{"compound": "Cu₂YO₄", "space_group": "C2/c, #15", "method": "r2SCAN+U", "E_form [eV per atom]": -1.93}
{"compound": "CdBe₃Po₄", "space_group": "I4̄2m, #121", "method": "r2SCAN+rVV10", "E_form [eV per atom]": -0.13}
{"compound": "CuS2", "space_group": "Pa-3", "method": "DFT (r2SCAN)", "E_form [eV per atom]": -0.18}
{"compound": "Ag₄F₃", "space_group": "P3̄m1, #164", "method": "r2SCAN+rVV10", "E_form [eV per atom]": -1.04}
{"compound": "V₂O₅", "space_group": "P4₂/mbc, #135", "measured": "V2O5 (Pmmn): formation enthalpy -380 kcal/mol (298 K)", "method": "hybrid DFT (HSE06)", "E_form [eV per atom]": -2.36}
{"compound": "Pd₇Co₃Mn₂", "space_group": "P3̄m1, #164", "method": "DFT (r2SCAN)", "E_form [eV per atom]": -0.14}
{"compound": "GeSiSb₂As₂", "space_group": "Pbam, #55", "method": "DFT (r2SCAN)", "E_form [eV per atom]": -0.04}
{"compound": "NaSb3O8", "space_group": "P21/c", "method": "DFT (r2SCAN)", "E_form [eV per atom]": -1.60}
{"compound": "LaPd2Ga2", "space_group": "I4/mmm", "method": "DFT (r2SCAN)", "E_form [eV per atom]": -0.84}
{"compound": "LaSiO₂N", "space_group": "C2/c, #15", "method": "DFT (r2SCAN)", "E_form [eV per atom]": -2.88}
{"compound": "HgCuZr", "space_group": "Pnma, #62", "method": "DFT (r2SCAN)", "E_form [eV per atom]": -0.06}
{"compound": "Au₃Li₄K₂", "space_group": "I4/mmm, #139", "method": "DFT (r2SCAN)", "E_form [eV per atom]": -0.30}